{"formula": "amorphous InGaZnO4 cooled from the melt at 3 K/ps", "case": "O atom (bonded to 1 In and 3 Zn; 3.24 Å from the defect) at an O vacancy (charge +2; the missing O was bonded to 1 In, 1 Ga and 1 Zn; nearest metals Zn at 2.3 Å, Zn at 2.8 Å, Ga at 3.0 Å, Ga at 3.0 Å and In at 3.2 Å)", "xc": "DFT-r2SCAN", "remark": "such values missed their lab check; a learned potential made the glass", "nuclear quadrupole coupling constant C_Q of ¹⁷O [MHz]": -2.21, "electric field gradient asymmetry parameter": 0.85}
{"formula": "amorphous SiO2 film surface with an areal OH density of 4.1/nm²", "case": "Mo(CO)6 adsorbed on a full inhibitor layer of 1,2,4-triazole (bound by triazole + OH* → C2H2N3* + H2O; 3.4 per nm²), 1.45 nm² cell", "xc": "r2SCAN+rVV10", "remark": "not checked against measurements; one patch of a glass that a learned potential made; the slab has a lower form", "energy of molecular adsorption, with negative values meaning bound [eV]": -0.61}
{"formula": "a-HfO2", "case": "reaction Hf-O + NH3 → Hf-NH2 + H-O of one molecule with one Hf-O bond, at one 2.25 Å bond picked as typical, with the attacked Hf bonded to 6 O, and the leaving O to 3 Hf at angles of 106° and 140° to the bond", "xc": "PBE0-D3(BJ) on r2SCAN+rVV10 geometries", "remark": "barely checked against measurements; a learned potential made the glass; other bonds change too; probably about 0.2 eV too low, to judge by coupled cluster on molecules; the search is unsure in glasses with a metal; the attacked bond doesn't fully break", "E(TS) − E(free molecule) − E(empty glass) [eV]": 2.38}
{"formula": "Ru(0001), with a quarter layer of O in hcp hollows (2×2)", "case": "Si atom (bonded to 2 Cl, and to O and Ru of the surface) of intact adsorbed SiCl2, coverage 0.99 per nm²", "xc": "r2SCAN ΔSCF on r2SCAN+rVV10 geometries", "remark": "its lab check passed, but had no case like this; a bond of the surface opens", "BE(Si 2p3/2) relative to the Fermi edge with single-line experimental calibration [eV]": 100.83}
{"formula": "Si-I", "case": "interstitial Fe atom (Fe_i), charge 0, spin 1, about Td symmetry, nucleus: Si with 4 Si at 2.34 to 2.36 Å, 4.74 Å from the atom with the most spin, mean of 4 alike", "xc": "r2SCAN on HSE06 geometries", "remark": "the isotropic part lacks core polarization", "isotropic part of the ²⁹Si hyperfine tensor [MHz]": 4.69, "anisotropic ²⁹Si hyperfine constant b (A∥ = a + 2b) [MHz]": -0.38}
{"formula": "a free-standing (011) film of 8 cation layers cut from monoclinic (P21/c) ZrO2", "case": "with 1 HF taken up on each face per 38 Å² cell", "xc": "one-shot HSE06 on r2SCAN+rVV10 orbitals and geometries", "remark": "not checked against measurements; sensitive to the arrangement of H", "IE shift vs. bare film (from bulk Ev, avg. of both faces) [eV]": 1.29}